First-principles data

With PET-OMat-S (machine-learned potential), we obtain for the cesium potassium bromide CsKBr2 (#164) ((0001) in-plane biaxial strain of -0.75%) a cell volume per atom of 43.3 Å^3/atom.

With PBEsol, we obtain for Ni2InSb (Pmn21) (-2% uniaxial strain along [010]) a cell volume per atom of 16.0 Å^3/atom.